Calculated properties

Formula  Space group  Method  Result  measured
Fe₂Sr₃O₅  Immm  r²SCAN  crystal density 5.22 g/cm^3; E_compound − E_competing phases 50 meV per atom; cohesive energy (E_coh) 5.29 eV per atom  -
SnCa₂Ge₂  P4/mbm  r2SCAN+rVV10  crystal density 4.73 g/cm^3; E_compound − E_competing phases 7 meV per atom; cohesive energy (E_coh) 3.85 eV per atom; DOS(EF) 0.38 per eV per atom  -
Fe₄MnHf  F4̄3m  r²SCAN  crystal density 9.45 g/cm^3; E_compound − E_competing phases 9 meV per atom; cohesive energy (E_coh) 4.84 eV per atom; DOS(EF) 0.61 per eV per atom  -
ZnTe  -  r2SCAN+rVV10  crystal density 5.70 g/cm^3; cohesive energy (E_coh) 2.63 eV per atom  density 5.639 g/cm³ (zincblende), cohesive energy 2.25 eV per atom (298 K)
Zn₁₂Pd₃Mn  P4/mmm  PBEsol  crystal density 8.90 g/cm^3; E_compound − E_competing phases 35 meV per atom; DOS(EF) 0.33 per eV per atom  -
Zn4MnS5  P3m1  r²SCAN  crystal density 3.97 g/cm^3; E_compound − E_competing phases 9 meV per atom; cohesive energy (E_coh) 3.38 eV per atom  -
NaGeSbO5  C2/c  r2SCAN+rVV10  crystal density 5.06 g/cm^3; E_compound − E_competing phases -8 meV per atom; cohesive energy (E_coh) 4.65 eV per atom  -
MoTaN  P4/nmm  r²SCAN  crystal density 13.06 g/cm^3; E_compound − E_competing phases 19 meV per atom; cohesive energy (E_coh) 7.01 eV per atom; DOS(EF) 0.23 per eV per atom  -